First-principles data

Task: estimate the B2GP-PLYP-D3(BJ)//ωB97X-D3(BJ) result for gaseous P(CF3) (name: (trifluoromethyl)phosphorus) (remark: the singlet is spin-contaminated, so the true gap is probably about twice this).
Answer: singlet energy relative to the triplet (without ZPE) 0.37 eV